formula & space group & system & functional & remark & result \\
\hline
CdPb$_3$Se$_2$Te$_2$ & R$\bar{3}$m & (11$\bar{2}$0) biaxial strain, ε$_∥$ = +1.5%, ε$_⊥$ = 0 & DFT (r2SCAN) & - & orientationally averaged effective hole mass (harmonic average) 0.351 m₀; strain energy 4.121 meV/atom; direction-averaged in-plane stress σ$_{ip}$ (positive for tension) 1.485 GPa \\
Hf$_3$Ba$_4$Te$_{10}$ & I4/mmm & - & DFT (r2SCAN) & - & average volume per atom 37 Å3/atom \\
Al$_6$C$_3$N$_2$ & R$\bar{3}$m & +1% [1$\bar{1}$00] uniaxial strain, lateral dimensions fixed & DFT (r2SCAN) & - & average distance from each atom to its closest neighbor 1.902 Å; minimum distance from Al to its nearest neighbors 1.817 Å; longest center-to-vertex distance in the Al coordination polyhedron 2.020 Å \\
TiCu2Al & P4/mmm & - & EAM (force field) & doubtful: it relaxed to a cell whose proportions differ from the given one's by over 8%; without LO-TO splitting & highest-frequency Γ mode without LO–TO splitting 277 cm-1 \\
MgHF & Pmn21 & - & GW (G0W0@PBE) & - & onset of the high-absorption region (α ≥ 10/μm) 8.539 eV; R at 589 nm 3.838 %; refractive index n (λ = 589 nm) 1.487; extinction coefficient at 589 nm 0.000; refractive index n (λ = 193 nm) 1.641; extinction coefficient at 193 nm 0.000 \\
carbon diselenide & Pbcn & at 3 GPa & DFT (PBEsol) & doubtful: it includes the strain energy of another functional's geometry & ΔH relative to P42/mnm -21.19 meV/atom \\
SnSeTe & P1 & - & DFT-LDA & doubtful: it includes the strain energy of another functional's geometry & formation energy per atom -0.2 eV per atom \\
barium digermanate & C2/m & - & PET-OMat-S (machine-learned potential) & without LO-TO splitting & highest-frequency Γ mode without LO–TO splitting 762 cm-1 \\
ZnCdTe2 & P-4m2 & +3% uniaxial strain along [110], other dimensions held & RS-DDH & - & computed lowest direct band-gap energy E$_{dir}$ 1.392 eV \\
silicon(IV) chloride & I$\bar{4}$3m & lattice parameters set to SiBr$_4$ values & M06-2X & - & computed lowest direct band-gap energy E$_{dir}$ 10.10 eV; median optical transition energy E$_{med}$ 15.36 eV \\
Al$_5$CuRu$_4$ & P4/mmm & uniaxial [100] strain of -3% & PET-OMAD-S (machine-learned potential) & - & strain energy 7.256 meV/atom; uniaxial stress σ (positive in tension) -6.112 GPa \\
Cr$_2$U & Imma & - & DFT (PBEsol) & - & density 13.17 g/cm3; average distance from each atom to its closest neighbor 2.506 Å; a 4.513 Å; b-axis lattice constant 5.373 Å; unit-cell parameter c 7.111 Å; average first-shell bond length around the Cr site 2.636 Å \\
zircon-type lutetium vanadate & - & (001) in-plane biaxial strain of -1.5% & hybrid DFT (HSE06) & - & strain perpendicular to the (001) plane 0.922 % \\
Be2Ag4SiGeSe8 & Amm2 & - & hybrid DFT (HSE06) & doubtful: it includes the strain energy of another functional's geometry & formation energy per atom -0.4 eV per atom \\
thiourea (CH4N2S) phase VI & Pnma & at 3 GPa & r2SCAN+D3(BJ) & - & longest center-to-vertex distance in the N coordination polyhedron 1.020 Å; relative change in volume ΔV/V$_0$ -13.28 % \\
Hf$_5$C$_4$O & R$\bar{3}$m & - & r2SCAN+D3(BJ)-ATM & - & computed bandgap 0.0 eV \\